MgCdS2 (space group Cm, #8) was studied in DFT-r2SCAN, where its heat of formation equals -1.23 eV atom⁻¹.

CaGeWO6 (space group P-31c, #163) was studied in DFT-r2SCAN, where its heat of formation equals -2.43 eV atom⁻¹.

Within DFT-r2SCAN, Ag3PO4 (space group R3c, #161) is found to have a heat of formation of -1.22 eV atom⁻¹. When Ag3PO4 (cubic, P-43n) is measured, the formation enthalpy is -990 kJ/mol (298 K).

NbVS5 (space group P21/m, #11) was studied in r²SCAN+rVV10, where its heat of formation equals -1.02 eV atom⁻¹.

Within r²SCAN+rVV10, PdGeSe3 (space group C2/m, #12) is found to have a heat of formation of -0.35 eV atom⁻¹.

Zn2Ni11O13 (space group Immm) was studied in r²SCAN+U, where its heat of formation equals -1.29 eV atom⁻¹.

Within DFT-r2SCAN, Ca5Nb4O15 (space group P-3m1, #164) is found to have a heat of formation of -3.12 eV atom⁻¹.

Within r²SCAN+rVV10, Rb2Hg2PdBr8 (space group C2/m) is found to have a heat of formation of -0.99 eV atom⁻¹.

Ca(AsF6)2 (space group P-4m2, #115) was studied in r²SCAN+rVV10, where its heat of formation equals -2.70 eV atom⁻¹.

Within DFT-r2SCAN, Gd2GeO5 (space group C2/c, #15) is found to have a heat of formation of -3.10 eV atom⁻¹.

K2LiBO3 (space group C2, #5) was studied in DFT-r2SCAN, where its heat of formation equals -2.23 eV atom⁻¹.

Within DFT-r2SCAN, RbCa(CO3)F (space group P-62m, #189) is found to have a heat of formation of -2.62 eV atom⁻¹.